Simulation summary

Compound	Case	Functional	Remark	Bader charge on Cu in the ground state [e]	Bader charge on core-ionised Cu, counting the hole's positive charge [e]	Range of initial-state Cu 2p3/2 core-level shifts among like atoms (max − min) [eV]
clean Cu(100) surface	surface Cu atom (bonded to 8 Cu, and to O of the adsorbate; 0.1 Å above the adsorbate-free surface's top heavy atom; one of 3 alike) beside reacted MoO2Cl2 (split into ClMoO2 (on Cu) and Cl (on Cu)), adsorbed at an areal density of 0.99/nm²	r2SCAN on r2SCAN+rVV10 geometries	other products may be lower	0.15	0.64	0.39